Simulation summary

At the r2SCAN+U level, ZrVF6 (space group Fm-3m) shows an average Bader volume of Zr of 9.9 Å3, an average Bader volume of V of 10.4 Å3 and an average Bader volume of F of 16.6 Å3.